Simulation summary

We ran RPBE on interstitial O at the asymmetric 40.5° grain boundary (5 -14 3)/(-5 -13 6) (Σ23) in bcc Mo (site ranked 2 of 86 from the most stable by a learned potential, 0.66 solute atoms per nm²) (remark: not checked against measurements) and found that its ΔE_seg (reference: solute at its most stable site in bulk Mo, negative = favourable) is -2.45 eV.